First-principles data

According to r2SCAN, SrCu6Sn6 (space group Immm) has a colour parameter L* of 87, an a* of -1, a CIELAB b* of 1 and a CIELAB chroma C* of 1.